Computed values

hexagonal V₅P₃ (space group P6₃/mcm), Va_{V}[0] defect (15-fold site), 32 atoms/cell by PBEsol -> density of states within about 0.4 eV of the Fermi level 0.871 states/eV per atom
GeSc2Te4 (space group I-4m2) by PBEsol -> volume 27.8 Å³/atom
hexagonal LaPd₂Al₃ (space group P6/mmm), Ni_{Pd} defect, 1/12 substitution by PBEsol -> substitution energy 0.83 eV
orthorhombic Ca₂Ni₂Zn (space group Immm), Ca_{Zn}[0] defect, 40 atoms/cell by HSE06 -> density of states within about 0.4 eV of the Fermi level 0.361 states/eV per atom
tetragonal Nb₅Se₄ (space group I4/m) by r2SCAN -> lattice constant a 9.938 Å, lattice constant c 3.453 Å; vs expt.: a = 9.871, c = 3.453 Å (Ti5Te4 type)
Au₂Zn₂Al, (010) surface slab, thickness: approx. 14 Å, indexing: ordered cell, substitution: Ni for outermost Au by HSE06 (remark: doubtful: the cells may differ in a second way, such as a distortion that only some of them made, so their differences needn't come from the stated change) -> work function 4.42 eV
Pt2PdNi3 (space group P3m1), (11-20) surface, 5.3 Å film by WC (remark: doubtful: it includes the strain energy of another functional's geometry) -> surface energy 2.43 J/m2
(100)-oriented tetragonal ThRuSi₃ surface (space group I4mm), 4.2 Å thin film by MS1 -> density of states within about 0.2 eV of the Fermi level 0.580 states/eV per atom
(110)-oriented Heusler MnRu₂Ga surface (space group Fm3̄m), 4.2 Å thin film by PBEsol+DMFT (remark: not the ground state) -> largest lasting moment of a d shell in the paramagnet 3.755 μB, largest instantaneous moment of a d shell 3.890 μB
(001)-oriented monoclinic RuIr₃Co surface (space group C2/m), 10.1 Å thin film by vdW-DF2 (remark: doubtful: it includes the strain energy of another functional's geometry) -> surface energy 2.25 J/m2
rhombohedral Pt₄Au₄MgAg₇ (space group R3m) by EAM (force field) -> shear modulus (Hill average) 38.13 GPa, Young's modulus (Hill average) 105.2 GPa, highest zone-centre vibration of the computed cell 366.4 cm⁻¹, Poisson's ratio (Hill average) 0.380, longitudinal speed of sound in a polycrystal 3.622 km/s, transverse speed of sound in a polycrystal 1.596 km/s
orthorhombic Mg₂VO₃ (space group Immm), Va_{Mg}[0] defect, supercell size: 48 atoms, reference: pure elements by r2SCAN+rVV10 -> formation energy 2.37 eV
AgNi2AsO6 (space group R3), neutral As interstitial, 40-atom cell by HISS (remark: doubtful: a label or description may not fit the structure that was computed) -> calculated widest gap near the Fermi level 2.379 eV, calculated gap between filled and empty levels 2.379 eV
monoclinic TiCu₃O₄ (space group P2/m), V_{O}[0] defect (3-fold site), 32 atoms/cell by r2SCAN+D3(BJ) -> net spin moment of the cell 4 μB, largest spin moment on one atom 0.639 μB
orthorhombic cuprous oxide (Cu₂O) (space group Cmcm), (110) face, 13.1 Å thin film by PBEsol -> surface energy 0.37 J/m2
rhombohedral V₃CrSe₈ (space group R3̄m) by PET-OMat-S (machine-learned potential) (remark: doubtful: it includes the strain energy of another functional's geometry) -> formation energy -0.62 eV/atom
hexagonal ZrNb₂N₃ (space group P6̄m2), C_{N} defect (site 1 of 3), 1/24 substitution by r2SCAN -> substitution energy 1.48 eV
cubic NbCo₄Ni (space group F4̄3m), W_{Nb} defect, 1/4 substitution by HISS (remark: doubtful: the cells may be in different spin or electronic states, so their differences needn't come from the stated change) -> density of states within about 0.4 eV of the Fermi level 0.442 states/eV per atom, spin polarisation near the Fermi level -31.29 %, net spin moment of the cell 25.21 μB, largest spin moment on one atom 2.009 μB
hexagonal EuCdSn (space group P6₃mc) by HSE06 -> calculated band gap 0.00 eV
Sc₆Zn₅Sn, (010) surface slab, slab thickness ca. 7 Å, Miller indices {110} in the underlying cubic lattice, Zr substitution at the outermost Sc positions by r2SCAN -> calculated band gap 0.00 eV
monoclinic Ag₃AuSn (space group Cm) by PET-OMat-S (machine-learned potential) -> elastic Debye temperature 153.3 K
tetragonal MgCd₂HgTe₄ (space group I4̄2m), Ga_{Hg} defect, 1/4 substitution by LDA -> calculated gap between filled and empty levels 0.000 eV
PdNi (space group C2/m) by r2SCAN -> net magnetic moment 0.57 μB/atom
Ca2MgS3 (space group P-3m1), (10-10) surface, 10.1 Å film by LDA -> calculated band gap 1.60 eV